Computed values

Compound, Case, Theory, Remark, Result
α-cristobalite SiO2(101) with 4.9 single silanols per nm², "band of the bend of OH bonded to Si (mixed with the Si-O stretch of OH bonded to Si; motion of the slab's own bonds; 5 modes per cell) at the reacting site after the step O-SiMe3* + Si2Cl6 → O-Si(SiCl3)Cl2* + SiMe3Cl (earlier: SiMe3(NMe2) binds at O-H and loses NMe2 as HNMe2; SiCl3 = trichlorosilyl), 1.6 nm² cell", GGA-PBEsol, "not checked against measurements; the product may have lower forms; rough, from few k-points", "infrared band strength per cell, summed over the two in-plane axes 660 km/mol"
amorphous InGaZnO₄ surface with 6.9 OH groups per nm², "band of the Si-H stretch of SiH2 bonded to two O (the higher in wavenumber of 2 such; one mode per cell) at the reacting site after the step O-H* + O-SiH2(NHtBu)* → (O)2SiH2* + tBuNH2 (earlier: SiH2(NHtBu)2 binds at O-H and loses NHtBu as tBuNH2), lateral cell size 1.2 nm²", GGA-PBEsol, "not checked against measurements; one small patch, and a learned potential made the glass; the product may have lower forms", absolute IR intensity A per cell (E-field perpendicular to the surface) 91 km/mol
bare Ru(0001), "band of the in-plane vibration of H bonded to three Ru (the 3rd highest in wavenumber of 3 such; 2 modes per cell) at the reacting site after the step SiH2Cl* → SiH2* + Cl* (earlier: SiH2Cl2 dissociates at its bond to Cl), 1.0 nm² cell", r2SCAN+rVV10, "not checked against measurements; two H had left the Si atom beforehand, which the equation doesn't show; the product may have lower forms", absolute IR intensity A per cell (E-field perpendicular to the surface) 0.2 km/mol
adsorbate-free Si(100) with tilted dimers in a p(2×2) arrangement, "band of the Hf-Cl stretch of Cl bonded to Hf (mixed with the motion of the slab's own bonds; the lower in wavenumber of 2 such; 2 modes per cell) at the reacting site before the step HfCl3* → HfCl2* + Cl* (earlier: HfCl4 dissociates at its bond to Cl), lateral cell size 1.2 nm²", GGA-PBEsol, "not checked against measurements; less sure, as it couples to atoms that were held", absolute IR intensity A per cell (E-field perpendicular to the surface) 1.3 km/mol
hydroxylated (-111) surface of monoclinic HfO₂ with 2.3 terminal OH/nm² and 2.3 bridging OH/nm², "band of the symmetric C-H stretch of CH2 bonded to two C (mixed with the symmetric C-H stretch of CH3 bonded to C; one mode per cell) at the reacting site after the step O-H* + Si(nPr)Cl3 → O-Si(nPr)Cl2* + HCl, lateral cell size 1.3 nm²", rev-vdW-DF2, not checked against measurements; the product may have lower forms, absolute IR intensity A per cell (E-field perpendicular to the surface) 29 km/mol
"hydroxylated α-Al₂O₃(1-102) (4.1 terminal OH/nm², 4.1 bridging OH/nm²)", "band of the bend of OH bonded to Al and Hf (the higher in wavenumber of 2 such; one mode per cell) at the reacting site after the step O-H* + HfCl4 → O-HfCl3* + HCl, lateral cell size 1.2 nm²", GGA-PBEsol, not checked against measurements; the product may have lower forms, absolute IR intensity A per cell (E-field perpendicular to the surface) 35 km/mol
uncovered (110) face of molybdenum, "band of the Al-C stretch of CH3 bonded to Al (one mode per cell) at the reacting site after the step AlHMe2 → AlMe2* + H*, lateral cell size 1.1 nm²", r2SCAN+rVV10, not checked against measurements; the product may have lower forms, absolute IR intensity A per cell (E-field perpendicular to the surface) 13 km/mol
β-Si₃N₄(0001) functionalized with NH₂ at 6.0/nm² and NH at 6.0/nm², "band of the Si-N stretch of NH2 bonded to Hf and Si (one mode per cell) at the reacting site before the step N-Hf(NH2)(NMe2)2* + NH3 → N-Hf(NH2)2(NMe2)* + HNMe2 (earlier: Hf(NMe2)4 binds at N-H and loses NMe2 as HNMe2, then NH3 replaces the grafted group's NMe2 with NH2, releasing HNMe2), lateral cell size 1.5 nm²", r2SCAN+rVV10, not checked against measurements, absolute IR intensity A per cell (E-field perpendicular to the surface) 51 km/mol